{"compound": "interstitial Rh atom in organosilicate glass (SiCOH) with 25% CH2 bridges", "system": "+3 charge state, Fermi level at the middle of the gap, averaged over supercells using the most stable site in each", "method": "r²SCAN+rVV10 on r²SCAN geometries", "remark": "not checked against measurements; the glass is a bond-switching model", "solution energy relative to bulk Rh [eV]": 10.81, "solution energy relative to a free rhodium atom [eV]": 5.02}
{"compound": "short-circuited RuAl(110)/Hf0.5Zr0.5O2(001)/RuAl(110) capacitor with a ferroelectric Pca2_1 film", "system": "8 cation planes thick, ordered alloy, CsCl-type RuAl strained to fit the film, abrupt single-domain model, polarization counted from cubic fluorite, with 1/2 O removed and 1/2 F added for each outermost cation at its top interface, polarized toward the top interface", "method": "r²SCAN+rVV10", "remark": "not checked against measurements", "electron barrier shift ΔΦe at the upper interface (nonstoichiometric minus stoichiometric) [eV]": 0.58}
{"compound": "Ir in place of one Si atom 3.3 Å below the Ni/Si-terminated NiSi(010) surface", "system": "axes b < a < c", "method": "BEEF-vdW on rescaled rev-vdW-DF2 geometries", "remark": "the same calculation in rev-vdW-DF2 missed its lab check on pure metals", "substitution energy E_sub (Ir on the Si site, elemental solid reference states) [eV]": 1.17, "segregation energy ΔE_seg referenced to a like site 5.0 Å beneath the surface (negative values favour this site) [eV]": -1.00}
{"compound": "silanol-terminated SiO2 (α-cristobalite, (101) face) with 4.9 single ≡Si–OH sites per nm²", "system": "C atom (in C7H9MgO3; bonded to H, 2 C and Mg) of the adsorbed product of the step O-Mg(EtCp)* + O3 → O-Mg(EtCpO3)* (earlier: Mg(EtCp)2 binds at O-H and loses EtCp as EtCpH), adsorbate coverage of 0.61 per nm²", "method": "HSE06 ΔSCF on r²SCAN+rVV10 geometries", "remark": "its lab check passed, but had no case like this; the product may have lower forms", "EB(C 1s) (adsorbate-free surface E_vac = 0, calibrated to one experimental line) [eV]": 288.72}
{"compound": "amorphous In-Ga-Zn oxide (In:Ga:Zn = 1:1:2)", "system": "O atom (bonded to 1 Ga and 2 Zn; to 1 Ga and 3 Zn without the defect; 2.98 Å from the defect) at interstitial H (charge +1; as a hydroxyl; nearest metals Zn at 2.4 Å, Zn at 2.6 Å, Zn at 2.8 Å, Ga at 2.9 Å and In at 3.0 Å)", "method": "r2SCAN", "remark": "not checked against measurements; a learned potential made the glass; includes a lasting rearrangement of the glass; without the cell's charged background, about 0.2 eV higher per unit of positive charge; with the core hole its sign may differ", "initial-state contribution to the O 1s binding energy shift from the average over O atoms in the defect-free film [eV]": -0.18, "initial-state O 1s core-level binding energy shift relative to the same atom in the defect-free structure [eV]": -0.72}
{"compound": "melt-quenched amorphous InGaZnO4 (quench rate 3 K/ps)", "system": "In atom (bonded to 5 O; 3.64 Å from the defect) at interstitial H (charge +1; as a hydroxyl; nearest metals Zn at 2.3 Å, Zn at 2.4 Å, Zn at 2.5 Å, Ga at 2.6 Å and In at 2.9 Å)", "method": "HSE06 on r²SCAN geometries", "remark": "such values missed their lab check, which had only other elements; a learned potential made the glass; includes a lasting rearrangement of the glass", "nuclear quadrupole interaction constant C_Q(¹¹⁵In) [MHz]": -268}
{"compound": "monoclinic hafnium(IV) oxide", "space_group": "No. 14", "system": "(Ta_Hf + Ba_Hf) complex, charge 0, spin 1/2, about C1 symmetry, nucleus: Hf with 7 O at 1.97 to 2.45 Å, 2.27 Å from the atom with the most spin", "method": "PBEsol on HSE06 geometries", "remark": "this charge is never the stable one", "atomic spin population (Voronoi partitioning) [electrons]": -0.009}
{"compound": "chlorinated α-Al2O3(0001), with 5.1 terminal Cl and 5.1 bridging OH per nm²", "system": "surface Cl atom (bonded to Hf of the adsorbate; accepting an H bond from O; level with the adsorbate-free surface's top heavy atom) beside the adsorbed product of the step O-H* + Hf(NEtMe)4 → O-Hf(NEtMe)3* + HNEtMe, adsorbate coverage of 0.73 per nm²", "method": "r²SCAN on r²SCAN+rVV10 geometries", "remark": "the product may have lower forms", "initial-state Bader charge of Cl (no core hole) [e]": -0.67, "QTAIM charge of Cl in the presence of the core hole, including the hole's charge [e]": 0.01}
{"compound": "SiH2I2 adsorbed at the bare (10-10) facet of AlN", "system": "molecularly adsorbed at 1.08 per nm²", "method": "r²SCAN+rVV10", "remark": "at best metastable, as a reacted form is lower in r2SCAN+rVV10", "shortest bond from adsorbate I to surface Al [Å]": 2.66, "shortest bond from adsorbate Si to surface N [Å]": 1.73, "shortest bond from adsorbate H to surface Al [Å]": 1.69, "largest change in I-Si bond length on adsorption [Å]": 0.403, "largest change in Si-H bond length on adsorption [Å]": 0.223}
{"compound": "gas-phase ligand-exchange reaction TiF4 + Ga(CH3)3 → Ti(CH3)F3 + Ga(CH3)2F", "method": "CCSD(T)//ωB97X-D3(BJ)", "remark": "not checked against measurements", "heat of reaction ΔH at 298 K [kJ/mol]": 54.9}
{"compound": "a P vacancy near the interface of Al2O3 on In-terminated InP(001)", "system": "4.9 Å into the InP from interface 2, the lower cation-terminated (001) face of InP against Al2O3, at a site bonded to 4 In", "method": "TASK", "remark": "one site in one model; a metastable level in HSE06; the same calculation in HSE06 missed its lab check", "energy of the +3/+2 transition level relative to the valence-band edge of InP [eV]": 0.11, "energy of the +1/0 transition level relative to the valence-band edge of InP [eV]": 0.88, "energy of the 0/-1 transition level relative to the valence-band edge of InP [eV]": 0.63}
{"compound": "adsorbed ruthenium cluster of 2 atoms on single-layer MoTe2", "system": "lowest-energy 3D or upright configuration", "method": "r²SCAN+rVV10", "shortest Ru-Ru bond length in the cluster [Å]": 2.25, "shortest adsorbate–Te(surface) distance [Å]": 2.47, "overall charge state of the cluster from Bader charge analysis [e]": -0.05, "cluster net spin magnetic moment from Hirshfeld analysis [μ_B]": 3.5, "adhesion energy of the cluster to the support, without cluster relaxation energy (positive = attractive) [eV]": 2.46}